Calculated properties

Si(111) with an on-top H monolayer (one per top Si) in which Cl replaces H at an areal density of 7.8 nm⁻², recoil ejection of SiCl from the surface, kick along the outward normal to the group SiCl as a whole, which has 3 Si-Si bonds to the surface and whose Si lies 2.06 Å below the highest atom, 1.15 nm² cell at 0 K
functional: r2SCAN
remark: Bader's method divides the host's own bonds unreliably
net Bader charge of the kicked silicon atom prior to recoil: 0.70 e
mean Bader charge ⟨q_Si⟩ of its bonding partners before the recoil: 0.05 e